crystal  system  theory  remark  result
clean amorphous InGaZnO4  Cl atom (bonded to Si; Cl-Si 2.12 Å; one of 3 alike) of intact adsorbed Si2Cl6, surface coverage 0.86 nm⁻²  r2SCAN ΔSCF on r2SCAN+rVV10 geometries  its lab check passed, but had no case like this; one small patch, and a learned potential made the glass; at best metastable, as a reacted form is lower  core-level Cl 2p3/2 binding energy (from the vacuum level of the adsorbate-free surface, calibrated to one measured line) 204.98 eV
amorphous mixed oxide of indium, gallium and zinc in the atomic proportions 1:1:2  O atom (bonded to 1 In and 3 Zn; 2.70 Å from the defect) at an O vacancy (charge +2; the missing O was bonded to 2 In and 2 Zn; nearest metals Zn at 2.1 Å, In at 2.1 Å, In at 2.5 Å, Zn at 2.7 Å and Zn at 3.3 Å)  HSE06 on r2SCAN geometries  such values missed their lab check; a learned potential made the glass  quadrupole coupling C_Q of ¹⁷O -2.24 MHz
gaseous SeH(SMe)  name: hydrido(methanethiolato)selenium  ωB97M-V without VV10//ωB97X-D3(BJ)  not checked against measurements  mean static electronic polarizability 9.63 Å³
monolayer CuInP2S6 in the CuInP2S6-type structure  ε_xx = ε_yy = +2%, relaxed from a polar configuration, dipole along +z  r2SCAN  not checked against measurements  valence band maximum relative to the vacuum above -6.098 eV; conduction band minimum relative to the vacuum above -4.258 eV
dissociative electron attachment to gas-phase PbCl producing Pb⁻ and Cl  -  PBE0-D3(BJ)//ωB97X-D3(BJ)  not checked against measurements  thermochemical threshold energy at 0 K 2.76 eV
transition state of the gas-phase ligand exchange Ir(acac)(CO)2 + SiH2I2 → IrI(CO)2 + SiH2IOC(CH3)(CHC(CH3)(O))  singlet path, step 1 of 2; acac: acetylacetonate  ωB97X-D3(BJ)  -  Ir-O distance (bond that the reaction breaks) 2.09 Å; Ir-O Mayer bond order (bond that the reaction breaks) 0.46; Si-I distance (bond that the reaction breaks) 2.49 Å; Si-I Mayer bond order (bond that the reaction breaks) 0.94; Ir-I distance (bond that the reaction forms) 2.76 Å; Ir-I Mayer bond order (bond that the reaction forms) 0.39
C2H2(a) → 2 CH(a) over Mo(111)  -  harmonic transition-state theory on optB88-vdW//rev-vdW-DF2  the same calculation in rev-vdW-DF2 missed its lab check on barriers; the saddle has no imaginary mode on a rigid slab  log10 of the forward rate constant in s⁻¹ (200 °C) 4.4; log10 of the forward rate constant in s⁻¹ (300 °C) 6.0; log10 of the forward rate constant in s⁻¹ (400 °C) 7.2; log10 of the backward rate constant in s⁻¹ (300 °C, per site at unit coverages) 5.6; log10 of the reaction probability per collision from the gas (300 °C) 0.0
amorphous InGaO_x (In/Ga = 1/5)  Ga atom (bonded to 5 O at 1.88 to 2.02 Å) (the lower in coupling of 2 such), pristine, quenched model 2  LAK on r2SCAN geometries  such values missed their lab check; a learned potential made the glass; the sign means little, as η is near 1  quadrupole coupling C_Q of ⁷¹Ga -17.6 MHz
an isolated pair of neutral S and Zr atoms  lowest electronic state found, positive if the Zr end is positive  scalar-relativistic r2SCAN  -  dipole moment (0.2 Å apart) 0.09 D; dipole moment (0.25 Å apart) -1.00 D; dipole moment (0.3 Å apart) -2.39 D; dipole moment (0.35 Å apart) -3.51 D; dipole moment (0.4 Å apart) -1.17 D; dipole moment (0.45 Å apart) 2.53 D
holes self-trapped as a peroxide in the +2 charge state in amorphous indium gallium oxide (In:Ga atomic ratio 3:1)  residing within a few Å of an O atom with states at the top of the valence band, original first shell: In at 2.03, 2.05 and 2.21 Å  r2SCAN  a learned potential made the glass; not checked against measurements, and a related check on crystals missed; a single hole may be bound too weakly; one site in one model; a lower form of another sort isn't counted  effective correlation energy U -0.43 eV
gas-phase reaction AlH2(NEtMe) → AlH2(NHMe) + C2H4  -  PBE0-D3(BJ)  not checked against measurements  activation enthalpy at 298 K (one step) 305.3 kJ/mol; activation entropy at 298 K and 1 bar (one step) 6 J/(mol K)
GaN (wurtzite), Si content 6.25% of cation sites, compensating cation vacancies 2.08% of cation sites  zero stress, single Ga44Si3N48 SQS, homogeneous polarization switching via the nonpolar h-BN-like phase  r2SCAN+rVV10  -  volume per cation site (at the transition state) 21.90 Å³; c/a ratio (at the transition state) 1.438; calculated band gap (at the transition state) 1.77 eV
amorphous In-Zn-O (In:Zn = 5:1) containing one interstitial O2 molecule  site beside a cavity, triplet O2 when q = 0, no metal–O bond at either end  HSE06  a learned potential made the glass; not checked against measurements, and a related check on crystals missed; one site in one model; includes a lasting rearrangement of the glass  transition level below conduction band (0/-2) -0.06 eV; transition level below conduction band (-1/-2) -0.16 eV
amorphous InZnO_x (In/Zn = 1/1)  O atom (bonded to 2 In and 2 Zn; 3.02 Å from the defect) at an O vacancy holding one H (charge +1; as H on metal; the missing O was bonded to 1 In and 3 Zn; nearest metals Zn at 1.9 Å, In at 1.9 Å, Zn at 2.1 Å, Zn at 2.6 Å and Zn at 3.3 Å)  LAK on r2SCAN geometries  such values missed their lab check; a learned potential made the glass  quadrupole coupling C_Q of ¹⁷O 3.42 MHz
ceria (CeO2)  Al substituting for Ce  HSE06  -  distance from the Al atom to its nearest neighbour, O (charge +3) 1.84 Å; displacement of the Al atom from the lattice site (charge +3) 0.97 Å; distance from the Al atom to its nearest neighbour, O (charge +2) 1.85 Å; displacement of the Al atom from the lattice site (charge +2) 0.92 Å; distance from the Al atom to its nearest neighbour, O (charge +1) 1.89 Å; displacement of the Al atom from the lattice site (charge +1) 0.77 Å
gas-phase DI channel e⁻ + TiCl3(O2CH) → 2e⁻ + TiCl2(O2CH)⁺ + Cl  -  B2GP-PLYP-D3(BJ)//ωB97X-D3(BJ)  not checked against measurements  thermochemical threshold energy at 0 K 11.54 eV